{"compound": "tetragonal N2 Sc1 Zr1", "space_group": "P4/mmm, tetragonal", "method": "hybrid DFT (HSE06)", "atomic volume [Å³ per atom]": 11.6}
{"compound": "rhombohedral Li1 O6 Pb2 Sc1", "space_group": "R3, rhombohedral", "method": "MS0", "remark": "doubtful: it includes the strain energy of another functional's geometry", "heat of formation [eV atom⁻¹]": -1.80}
{"compound": "tetragonal La2 Mg1 N1 Zn1", "space_group": "P4/mmm, tetragonal", "method": "DFT (r2SCAN)", "atomic volume [Å³ per atom]": 22.7}
{"compound": "rhombohedral Au2 Pt3", "space_group": "R-3m, rhombohedral", "method": "DFT (r2SCAN)", "calculated band gap [eV]": 0.00}